Computed values

Crystal & Case & Theory & d(Se–Al) for the 2nd closest Al neighboring Se or its starting site [Å] & Se–Al stretching force constant for the 2nd nearest Al atom among the neighbors of Se and of its initial site [eV/Å²] & Se–Al distance for the 3rd nearest Al atom among the neighbors of Se and of its initial site [Å] & Longitudinal spring constant between selenium and its 3rd nearest aluminum atom among the neighbors of its relaxed and initial positions [eV/Å²] & Distance r(Se–Al) to the 4th nearest Al (counting atoms neighbouring Se or its site before relaxation) [Å] & Longitudinal spring constant between selenium and its 4th nearest aluminum atom among the neighbors of its relaxed and initial positions [eV/Å²] \\
\hline
sapphire (aluminium oxide) & selenium at the oxygen position (SeO), charge +4, Se relaxed off the site, like an interstitial beside a vacancy & PBEsol & 2.81 & 2.7 & 2.93 & 1.3 & 3.17 & 0.7 \\